Calculated properties

compound & space group & functional & magnetic moment per atom [μB per atom] \\
\hline
P2-sodium cobalt oxide & P6$_3$/mmc, hexagonal & r²SCAN+rVV10 & 0.00 \\